1. Mg6AgIn2 [C2/m]: r²SCAN bare plasma frequency ω_pl 6.70 eV, Fermi-surface rms average of v_F 10.1 ×10⁵ m/s, ρλ 11.8 ×10⁻¹⁶ Ω m², minimum plasma frequency 6.27 eV, ħω_p (max) 6.95 eV, ρλ product along the best axis 11.2 ×10⁻¹⁶ Ω m²